DFT results

* ZnSnAsSb(11-20) surface (#160), 10.6-Å-thick slab: GGA-PBEsol ⟨dNN⟩ 2.547 angstrom, film thickness t from the outermost nuclear positions 9.283 angstrom, shortest interatomic distance 2.400 angstrom
* InBNP (P3m1), (11-20) surface, 10.1 Å film: GGA-PBE ⟨dNN⟩ 1.778 angstrom, film thickness t from the outermost nuclear positions 8.663 angstrom, shortest interatomic distance 1.391 angstrom
* VSnO4(100) surface (#65), 6.5-Å-thick slab: GGA-PBEsol ⟨dNN⟩ 1.880 angstrom, film thickness t from the outermost nuclear positions 6.404 angstrom, shortest interatomic distance 1.719 angstrom
* YScInN3(100) surface (#44), 8.4-Å-thick slab: GGA-PBE ⟨dNN⟩ 2.215 angstrom, film thickness t from the outermost nuclear positions 6.668 angstrom, shortest interatomic distance 2.065 angstrom
* Mg3Sn, (0001) film, about 10 Å thick, with Cd for the outermost Mg: LDA ⟨dNN⟩ 3.066 angstrom, thickness between the outermost atoms 7.722 angstrom, minimum distance d_min from a substitution site to any atom in the rest of the slab 3.098 angstrom
* AgSe(110) surface (#216), 10.5-Å-thick slab: GGA-PBE ⟨dNN⟩ 2.543 angstrom, film thickness t from the outermost nuclear positions 8.871 angstrom, shortest interatomic distance 2.523 angstrom
* NiAs-type manganese monotelluride(11-20) surface, 8.4-Å-thick slab: GGA-PBE (remark: not the ground state) ⟨dNN⟩ 2.768 angstrom, film thickness t from the outermost nuclear positions 6.973 angstrom, shortest interatomic distance 2.739 angstrom
* Ni3Sn(100) surface (#59), 8.4-Å-thick slab: GGA-PBEsol ⟨dNN⟩ 2.517 angstrom, film thickness t from the outermost nuclear positions 6.628 angstrom, shortest interatomic distance 2.487 angstrom